Calculated properties

Ag (silver) (space group Fm-3m), adsorbed atomic Cl on the (111) surface, unreconstructed stepped (332) surface, 13.2 Å wide terraces, close-packed B steps with triangular microfacets, Cl adsorbed in hcp hollows at the step every 8.6 Å, each bound to 1 edge Ag and 2 terrace Ag by r2SCAN+rVV10 on rescaled PBEsol geometries (remark: not checked against measurements) → relative energy ΔE with respect to the most favorable terrace site -0.03 eV
Ru (ruthenium) (space group P63/mmc), adsorbed atomic F on the (0001) surface, F adsorbed at the close-packed B-type step ({111}-like microfacet) and coordinated to 2 edge Ru, one adsorbate per 8.1 Å of step, unreconstructed stepped (01-19) surface, alternating A- and B-type steps, average terrace width 10.5 Å by DFT-PBEsol (remark: not checked against measurements) → relative energy ΔE with respect to the most favorable terrace site -0.43 eV
Cu (copper) (space group Fm-3m), adsorbed atomic H on the (100) surface, unreconstructed vicinal (9 -1 1) surface, steps along [011], terrace width 11.4 Å, one H per 7.6 Å of step length, H at a step site, bound to 1 step-edge and 2 step-foot Cu atoms by DFT-PBEsol (remark: not checked against measurements) → relative energy ΔE with respect to the most favorable terrace site 0.10 eV